Computed values

Formula & Symmetry & measured & Theory & Elastic shear modulus [GPa] & Young's modulus (Y) [GPa] \\
\hline
rhombohedral HfTa4Mo5 & R-3m & - & DFT-r2SCAN & 55 & 153 \\
L10 CoPt & - & CoPt (phase not stated): Young's modulus 196.13 GPa (tempered after quenching, partly ordered) & r2SCAN+rVV10 & 106 & 278 \\